Calculated properties

* monoclinic HfO2 (space group P21/c), interstitial molybdenum (Mo_{i}), charge -3, spin 1/2, about C1 symmetry, nucleus: O with 4 Hf at 2.11 to 2.25 Å, 3.63 Å from the atom with the most spin: PBEsol on HSE06 geometries (remark: this charge is never the stable one) isotropic ¹⁷O hyperfine coupling a -7.12 MHz, axial ¹⁷O hyperfine coupling b (A∥ = a + 2b) -2.31 MHz, quadrupole coupling eQVzz/h of ¹⁷O -0.88 MHz, net spin on the atom (in its Voronoi cell) 0.038 electrons
* TaCoB2 (space group Pnma), r2SCAN structure, axes b < a < c: HSE mean Fermi velocity 3.04 ×10⁵ m/s
* He + Zn system (two neutral atoms in free space), lowest electronic state found, head-on collision, by centre-of-mass energy: scalar-relativistic ωB97M-V (remark: not checked against measurements) distance of closest approach (at 1000 eV) 0.2253 Å, distance of closest approach (at 3000 eV) 0.126 Å
* gaseous SiCl(SH), name: chloro(sulfanyl)silicon: r²SCAN-D4//ωB97X-D3(BJ) (remark: not checked against measurements) vertical ionization energy 9.20 eV, adiabatic ionization energy 8.82 eV, vertical electron affinity 0.77 eV, adiabatic electron affinity 1.11 eV, anion vertical detachment energy 1.66 eV
* gas-phase reaction GaMeF2 → GaF2 + Me: PBE0-D3(BJ) (remark: not checked against measurements) bond dissociation enthalpy at 298 K 317.2 kJ/mol, reaction entropy at 298 K and 1 bar 147 J/(mol K)
* RuSn2 (space group I4/mcm), r2SCAN structure: r²SCAN + Boltzmann transport with a constant mean free path (remark: this method missed its lab check) apparent carrier density from the size of the mean Hall coefficient at 295 K 3.95 ×10²² cm⁻³, Hall mobility at 295 K per nm of mean free path 1.44 cm²/(V s)
* Cl occupying Al sites at the coincidence-lattice interface of RuAl(110) against Si-terminated SiC(111) of the 3C polytype, one solute atom per 1.64 nm², matched at 13:20 surface cells, rotated by 16.1°, SiC strained by 0.8% and -1.3%: r²SCAN (remark: not checked against measurements; an idealized interface, with no sites tried inside the SiC; the host has moments that may be an artifact) free-surface segregation energy from a substitutional site in bulk RuAl (negative if bound) (solute on the RuAl fracture surface) -3.78 eV
* InGaZnO4 (amorphous), O atom (neighbours Ga at 1.85 Å (which has 4 O), In at 2.13 Å (5 O), In at 2.22 Å (6 O)), defect-free, quenched sample 1, rearranged to a lower form, 1 eV broadening, energy scale calibrated to ZnO's measured peak: r²SCAN with a full core hole (remark: not checked against measurements; a learned potential made the glass) peak cross-section of the O K-edge absorption (1st of 3 peaks) 1.23 Mb, peak cross-section of the O K-edge absorption (2nd of 3 peaks) 0.71 Mb, peak cross-section of the O K-edge absorption (3rd of 3 peaks) 0.59 Mb
* electron-impact fragmentation of WOS2 gas into the cation WS2⁺ and the atomic anion O⁻: B2GP-PLYP-D3(BJ)//ωB97X-D3(BJ) (remark: not checked against measurements; spin-contaminated) thermochemical threshold energy at 0 K 13.42 eV
* amorphous WO3 with 4.1 OH per nm² (a model of tungsten's native oxide), reaction O-H* + Ru(PhEt)(Et-chd) → O-Ru(Et-chd)(PhEt·H)* (Ru(PhEt)(Et-chd) = (1-ethyl-1,4-cyclohexadiene)(ethylbenzene)ruthenium), 1.46 nm² cell: r²SCAN+rVV10 (remark: this method missed its lab check on barriers; a lower path may exist; an electron probably moves on adsorption; crowded by its periodic images; may be too low, as electrons probably enter the slab's coarsely sampled conduction band; one patch of a glass that a learned potential made; the adsorbed molecule is an ion) activation barrier (from the adsorbed state) 0.76 eV
* decomposition of adsorbed Ni(CO)2 to adsorbed Ni(CO) and adsorbed CO on Al/Ni-terminated NiAl(110): RPBE//rev-vdW-DF2 activation barrier from the adsorbed reactant 0.47 eV
* W (110), bare, reaction MoCl5 → MoCl4* + Cl* at a full inhibitor layer of thiophene (bound by thiophene → C4H4S*; 2.7 per nm²), 1.48 nm² cell, gas at 10 Pa: transition-state theory on rev-vdW-DF2//r²SCAN+rVV10 (remark: not checked against measurements; from a constrained structure, not a true saddle; the adsorbed precursor is ionized, so this holds only at about one per cell; with estimated vibrations) log10 of the rate constant of the reaction from the adsorbed state in s⁻¹ (400 °C) 6.6
* TiN (space group Fm-3m), in uniaxial strain normal to (110), lateral lattice held: RPBE (remark: past the first instability in r2SCAN) true tensile stress (at 9% tensile strain) 32.6 GPa, true tensile stress (at 12% tensile strain) 39.1 GPa, true tensile stress (at 15% tensile strain) 43.9 GPa, true tensile stress (at 18% tensile strain) 47.3 GPa, true tensile stress (at 21% tensile strain) 49.5 GPa, true tensile stress (at 24% tensile strain) 50.7 GPa
* AlN, substitutional phosphorus on the aluminum site (P_{Al}), charge +2: r²SCAN displacement of P from the lattice site 0.01 Å
* 3C-SiC:In (F-43m, 1.56% of C sites, [In] = 7.6×10²⁰ cm⁻³), periodic array of neutral dopants, at the undoped r2SCAN lattice, no spin-orbit coupling: LAK on r²SCAN geometries (remark: not checked against measurements) shift on doping of the lowest level into which the conduction band edge splits (minority spin) -0.196 eV, spectral weight of the lowest level into which the conduction band edge splits (minority spin) 31 %, shift on doping of the second-lowest level into which the conduction band edge splits (minority spin) 0.077 eV, spectral weight of the second-lowest level into which the conduction band edge splits (minority spin) 65 %
* SiH4 (solid), molecular crystal, space group P212121, 4 formula units per primitive cell, hypothetical packing copied from the Ge analogue: rev-vdW-DF2 (remark: this method missed its lab check on differences between like compounds; the crystal has an imaginary mode; this functional's sublimation energies depend on the pseudopotentials) static sublimation energy (no vibrations) 21.0 kJ/mol, sublimation enthalpy at 298 K 16.2 kJ/mol, energy to separate the crystal into unrelaxed molecules 21.1 kJ/mol, energy change of a free molecule on relaxing from its shape in the crystal 0.0 kJ/mol
* the aqueous half-reaction [Ru(OH)4(H2O)2] + H⁺ + e⁻ ⇌ [Ru(OH)3(H2O)3]: PBE0-D3(BJ)/SMD//B3LYP-D4 with 12 explicit outer waters (remark: the method's mean absolute error on like measurements is 0.19 V) standard reduction potential vs SHE 0.53 V
* planar-constrained hexagonal h-GaN with 33.3% of the cations replaced by Y, clamped to the wurtzite phase's (0001) plane at -3% biaxial strain, one quasi-random Ga32Y16N48 cell: HSE06 on r²SCAN+rVV10 geometries (remark: not checked against measurements) energy relative to the wurtzite film 402.2 meV per formula unit
* Si36N22C28H54 model of a-SiCN:H at 39 at% H, one Kr atom, at one cell's bottleneck, centred 2 Å from the nearest atom of the undisturbed glass, closest contact Kr to H 2.26 Å: r²SCAN+rVV10 (remark: the glass is a bond-switching model) length of the hop over the barrier 5.5 Å, largest net move of an atom of the glass in the hop over the barrier 2.2 Å, barrier of that single hop from its shallower side (at coarser settings) 0.49 eV, barrier of that single hop from its deeper side (at coarser settings) 0.84 eV
* monoclinic ZrO2, substitutional beryllium on the zirconium site (Be_{Zr}), charge -2: r²SCAN (remark: such values missed their lab check) initial-state O 1s binding-energy shift from the perfect crystal (one atom 1.7 Å from the defect's centre) -0.53 eV, initial-state O 1s binding-energy shift from the perfect crystal (mean over 2 atoms 1.8 Å from the defect's centre) -0.43 eV, initial-state O 1s binding-energy shift from the perfect crystal (one atom 2.6 Å from the defect's centre) -0.95 eV, initial-state O 1s binding-energy shift from the perfect crystal (one atom 2.7 Å from the defect's centre) -0.94 eV, initial-state O 1s binding-energy shift from the perfect crystal (one atom 2.8 Å from the defect's centre, the lower in value of 2 sorts there) -0.89 eV, initial-state O 1s binding-energy shift from the perfect crystal (one atom 2.8 Å from the defect's centre, the higher in value of 2 sorts there) -0.79 eV
* low quartz (SiO2), interstitial nitrogen (N_{i}), net spin 0 μB at charge -1 and 1 μB at charge -2, in a metastable form at charge -1: DD-r²SCAN (remark: a lower electronic state was found; one charge is never the lowest (negative U); from an extrapolated curve; such values missed their lab check) relaxation energy (charge -2, from the geometry of charge -1) 5.97 eV
* a-In–Ga–Zn–O with cation ratio In:Ga:Zn = 1:2:1, O atom (neighbours Ga at 1.86 Å (which has 5 O), Zn at 1.88 Å (4 O), In at 2.20 Å (5 O); 3.08 Å from the defect) at an O vacancy (charge 0; the missing O was bonded to 3 In; nearest metals In at 1.8 Å, In at 2.0 Å, In at 2.6 Å, Ga at 3.4 Å and Ga at 4.0 Å): r²SCAN with a full core hole (remark: such values missed their lab check; a learned potential made the glass; includes a lasting rearrangement of the glass) shift of the onset of the O K-edge absorption (relative to the same atom without the defect) -0.36 eV, shift of the centroid of the O K-edge absorption (relative to the same atom without the defect) 0.06 eV
* α-Al2O3 (space group R-3c), P on O's site, charge 0, spin 1/2, about C2 symmetry, nucleus: O with 4 Al at 1.85 to 1.95 Å, 2.95 Å from the atom with the most spin, mean of 2 alike: PBEsol on HSE06 geometries isotropic ¹⁷O hyperfine coupling a -6.74 MHz, axial ¹⁷O hyperfine coupling b (A∥ = a + 2b) -2.51 MHz, quadrupole coupling eQVzz/h of ¹⁷O -2.33 MHz, net spin on the atom (in its Voronoi cell) 0.017 electrons
* uncovered Pd(111) surface, etch step SF6(g) → F (on 1 Pd) + F (on 3 Pd) + SF4 (on 1 Pd), where the SF4 is held only through its F, with no bond from its S to the surface (SF6 breaking its S-F bond), 1.05 nm² cell: transition-state theory on RPBE//r²SCAN+rVV10 (remark: not checked against measurements; its electronic state is in doubt) log10 of the rate of crossing the barrier in s⁻¹ (from the gas at 1 Torr, per free site, 25 °C) -12.5, log10 of the rate of crossing the barrier in s⁻¹ (from the gas at 1 Torr, per free site, 250 °C) -5.1, log10 of the rate of crossing the barrier in s⁻¹ (from the gas at 1 Torr, per free site, 600 °C) -0.9